Formula & Symmetry & Case & Theory & Remark & Result \\
\hline
monoclinic NiV & P2$_{1}$/m & uniaxially strained by +0.8% along [010] & SevenNet-l3i5 (machine-learned potential) & - & energy relative to the unstrained cell 0.430 meV/atom; uniaxial stress, positive in tension 1.477 GPa \\
stannite SnHgCu$_{2}$S$_{4}$ & - & uniaxially strained by +2% along [110] & PET-OMat-S (machine-learned potential) & - & energy relative to the unstrained cell 1.655 meV/atom; uniaxial stress, positive in tension 1.230 GPa \\
orthorhombic YTeBr & Pmmn & -1% biaxial strain parallel to (001) & PET-MAD-S 1.6+D3(BJ) (machine-learned potential) & - & energy relative to the unstrained cell 1.868 meV/atom; mean in-plane stress, positive in tension -0.884 GPa \\
Cu2GaBS4 & I-4 & +4.5% uniaxial strain along [100] & r²SCAN & - & energy relative to the unstrained cell 9.218 meV/atom; uniaxial stress, positive in tension 4.127 GPa \\
tetragonal ordered Sc$_{0.5}$Al$_{0.5}$N & P4/mmm & +2.4% biaxial strain in (001), no Poisson relaxation & SCAN & - & energy relative to the unstrained cell 18.89 meV/atom; mean in-plane stress, positive in tension 11.90 GPa \\
hexagonal LiO & P63/mmc & -1.5% uniaxial strain along [11-20], other dimensions held & WC & - & energy relative to the unstrained cell 0.964 meV/atom; uniaxial stress, positive in tension -2.592 GPa \\
rock-salt ZnO & - & uniaxially strained by -1% along [111] & r2SCAN+D4 & - & energy relative to the unstrained cell 0.743 meV/atom; uniaxial stress, positive in tension -2.456 GPa \\
tetragonal ordered Sn$_{0.25}$Si$_{0.25}$Ge$_{0.5}$ & P-4m2 & -0.75% biaxial strain parallel to (001) & GFN1-xTB (tight binding) & - & energy relative to the unstrained cell 0.727 meV/atom; mean in-plane stress, positive in tension -0.584 GPa \\
monoclinic SnPbZnMgS$_{4}$ & P2/m & uniaxially strained by +1.2% along [010] & r²SCAN & - & energy relative to the unstrained cell 0.612 meV/atom; uniaxial stress, positive in tension 0.764 GPa \\
BaZnO2 & Cmcm & -1.5% biaxial strain in the (001) plane, other dimensions held & rigid-ion Morse (force field) & - & energy relative to the unstrained cell 5.281 meV/atom; mean in-plane stress, positive in tension -3.809 GPa \\
orthorhombic AgYSSe & Cmm2 & uniaxially strained by +0.75% along [010] & vdW-DF-cx & - & energy relative to the unstrained cell 0.346 meV/atom; uniaxial stress, positive in tension 0.664 GPa \\
gamma-MoC & P-6m2 & -2% biaxial strain in the (0001) plane & PET-OMAD-S (machine-learned potential) & - & energy relative to the unstrained cell 16.83 meV/atom; mean in-plane stress, positive in tension -13.72 GPa \\
InAl2PAs2 & P3m1 & +2% uniaxial strain along [0001], other dimensions held & PET-MAD-S 1.6 (machine-learned potential) & - & energy relative to the unstrained cell 3.954 meV/atom; uniaxial stress, positive in tension 2.637 GPa \\
KLuSe2 & P-3m1 & -2% biaxial strain in the (10-10) plane & GGA-PBEsol & - & energy relative to the unstrained cell 6.048 meV/atom; mean in-plane stress, positive in tension -1.816 GPa \\
wurtzite SiC & - & uniaxially strained by -4.5% along [0001] & AM05 & - & energy relative to the unstrained cell 36.58 meV/atom; uniaxial stress, positive in tension -25.18 GPa \\
Ta2PtPd & Cmmm & +1.5% biaxial strain in the (001) plane & HSE & doubtful & energy relative to the unstrained cell 11.50 meV/atom \\